Calculated properties

| compound | case | functional | remark | ground-state q_Bader(Cl) [e] | Bader charge on core-ionised Cl, counting the hole's positive charge [e] | change in adsorbate Bader electron population from the ground state to the core-hole state (overestimates electron transfer) |
|---|---|---|---|---|---|---|
| (101) surface of α-cristobalite SiO2 bearing 2.4 trimethylsiloxy and 2.4 OH groups per square nanometer | Cl atom (bonded to C of the surface; accepting an H bond from O) of reacted ClF3 (split into CH3Cl (with CH3 from the slab, with no bond to the surface), CH3F (with CH3 from the slab, with no bond to the surface) and 2 × F (on Si)), areal coverage of 0.61 per square nanometer | r2SCAN on r2SCAN+rVV10 geometries | one of several forms of this termination; other products may be lower | -0.30 | 0.26 | 0.44 |